formula; system; method; ⟨d(P–Si)⟩ over 3 Si neighbors of the defect P [Å]
4H-silicon carbide; Ga-P pair (GaSi–PC), 4H structure, net charge 0, Cs-symmetric geometry; HSE06 at r2SCAN's lattice; 2.126